Crystal; Symmetry; System; Theory; Result
NiAs-type TiS; -; ε_biax = +2.25% in the (0001) plane; DFT-PBE; frequency of the lowest Γ-point optical mode (negative values denote imaginary frequencies) 232.5 1/cm
TiTaPt2Si4; P2/m; -; vdW-DF-cx; mean density of states in a window of roughly ±0.2 eV centred on EF 0.421 states/eV per atom